First-principles data

At the HSE level, CaAsO$_3$ [P-1, #2] shows a theoretical E$_g$^dir of 5.56 eV and a theoretical band gap including spin-orbit coupling of 5.36 eV.

According to HSE, K$_2$P [R-3m, #166] has a theoretical E$_g$^dir of 0.88 eV and a theoretical band gap including spin-orbit coupling of 0.67 eV.

According to HSE, Pb$_2$CrF$_6$ [P-1, #2] has a theoretical E$_g$^dir of 3.79 eV and a theoretical band gap including spin-orbit coupling of 3.44 eV.

According to HSE, BaIn2As2O7 [R32] has a theoretical E$_g$^dir of 4.35 eV and a theoretical band gap including spin-orbit coupling of 4.35 eV.

At the HSE level, Ce$_2$AgBr$_8$ [C2/m, #12] shows a theoretical E$_g$^dir of 0.74 eV.

According to HSE, Cs$_4$CuAuP$_2$ [C2/m, #12] has a theoretical E$_g$^dir of 1.54 eV, a theoretical band gap including spin-orbit coupling of 1.39 eV and a theoretical minimum direct band gap with spin-orbit coupling of 1.50 eV.

At the HSE level, SrO$_2$ (strontium dioxide) [Immm, #71] shows a theoretical E$_g$^dir of 4.35 eV and a theoretical band gap including spin-orbit coupling of 4.21 eV.

According to r²SCAN, VOF$_3$ (vanadium trifluoride oxide) [P4$_1$, #76] has a theoretical E$_g$^dir of 3.53 eV.